First-principles data

fluorinated α-Al2O3 (0001) surface with an F coverage of 15.3 nm⁻², ligand transfer F* + Al(CH3)3 → CH3* + AlF(CH3)2, which hands CH3 to a top Al atom (originally bonded to 3 O and 3 F), 1.37 nm² supercell | r2SCAN+rVV10 | C-Al distance at the transition state (a bond that the reaction forms): 2.06 Å | Al-F distance at the transition state (a bond that the reaction forms): 1.99 Å | Al-C distance at the transition state (a bond that the reaction breaks): 2.16 Å | F-Al distance at the transition state (a bond that the reaction breaks, shorter of two): 1.76 Å | F-Al distance at the transition state (a bond that the reaction breaks, longer of two): 2.12 Å | lower bound on the transition state's imaginary frequency: 77 cm-1